formula & symmetry & case & method & result \\
\hline
orthorhombic MgGeN2 & Pna2_1, orthorhombic & substitutional cobalt on the germanium site, with 12.5% cobalt & HSE06 & lattice constant a 5.508 Å; lattice constant b 6.592 Å; lattice constant c 5.166 Å; mean distance from the doped site to its 4 nearest neighbours 1.880 Å; change in volume per atom 0.217 % \\
A15 Ti3Ir & Pm-3n, cubic & substitutional scandium on the titanium site, 1 of 24 replaced & r²SCAN & lattice constant a 5.015 Å; mean distance from the doped site to its 14 nearest neighbours 2.952 Å; change in volume per atom 0.954 % \\
Ge5Si & P2_1, monoclinic & substitutional nitrogen on the germanium site (site 2 of 5), 1 of 20 replaced & r²SCAN & lattice constant a 3.957 Å; lattice constant b 6.438 Å; lattice constant c 10.37 Å; mean distance from the doped site to its 4 nearest neighbours 2.192 Å; change in volume per atom -3.491 % \\
Sc3Ti5N8 & R-3m, rhombohedral & substitutional oxygen on the nitrogen site (next to 3 Sc and 3 Ti), with 6.25% oxygen & r²SCAN & lattice constant a 6.107 Å; lattice constant c 14.99 Å; mean distance from the doped site to its 6 nearest neighbours 2.204 Å; change in volume per atom 0.054 % \\